{"compound": "Mn2WSi", "space_group": "Fm-3m", "method": "DFT-r2SCAN", "volume [Å³ per atom]": 11.9}